Calculated properties

spinel magnesium indate [Fd-3m]
functional: DFT (PBE)
unit-cell parameter a: 9.051 Å
D_calc: 5.696 g/cm3
⟨dNN⟩: 2.096 Å
average distance d_avg from Mg to the 4 nearest atoms: 2.049 Å
expt.: a = 8.81 Å (spinel, inverse spinel)

HfNZr [Pmn21]
functional: r2SCAN+SOC
D(E) averaged from about 0.2 eV below to about 0.2 eV above EF: 0.417 states/eV per atom

ordered Cd0.75Zn0.25Te0.5Se0.5 [Cmm2]
functional: DFT (PBEsol)
B0: 49 GPa

α-trilithium nitride, Cd_Li (6-fold site), substituted fraction x = 1/24
functional: DFT-LDA
remark: doubtful: it includes the strain energy of another functional's geometry
energy of substitution: 2.3 eV

In3As2Sb [P3m1], neutral Sb vacancy, 24-atom cell, from the pure elements
functional: DFT (PBE)
remark: doubtful: it includes the strain energy of another functional's geometry
defect formation enthalpy ΔHf: 1.4 eV

CrB-type nickel monoboride
functional: DFT-LDA
D(E) averaged from about 0.4 eV below to about 0.4 eV above EF: 0.309 states/eV per atom

ordered Sn0.25Si0.75(11-20) slab [P3m1], slab thickness 6.1 Å, H-passivated
functional: DFT (PBE)
surface energy referenced to the bulk and molecular H2: 0.115 J m⁻²

ordered CdSe0.5Te0.5 [P-4m2]
functional: B3LYP
calculated largest energy gap near the Fermi level: 1.629 eV
calculated energy gap between occupied and unoccupied states: 1.629 eV